First-principles data

At the r2SCAN level, Cs5AgCl4 (space group I4/mmm) (-1.6% uniaxial strain along [001]) (remark: without LO-TO splitting) shows a highest optical phonon frequency at Γ of 144 cm-1.
According to r2SCAN, B11 TiAg (uniaxial [110] strain of +2.4%, laterally clamped) (remark: without LO-TO splitting) has a highest optical phonon frequency at Γ of 293 cm-1.
At the PBEsol level, Ba2VO4 (space group I4/mmm, no. 139) (+3% biaxial strain in (100), no Poisson relaxation) (remark: without LO-TO splitting) shows a highest optical phonon frequency at Γ of 482 cm-1.
At the PBEsol level, CsYHgF6 (space group P312, no. 149) (uniaxial [0001] strain of +2%, laterally clamped) (remark: without LO-TO splitting) shows a highest optical phonon frequency at Γ of 438 cm-1.